Calculated properties

MgZrSb [I4/mmm] by PET-OMat-S (machine-learned potential) => arithmetic mean of the Voigt and Reuss shear moduli 32.70 GPa, isotropic Young's modulus in the Voigt–Reuss–Hill (VRH) scheme 84.81 GPa, stiffness matrix element C11 99.93 GPa, stiffness matrix element C12 61.78 GPa, stiffness matrix element C13 39.11 GPa, stiffness matrix element C33 147.9 GPa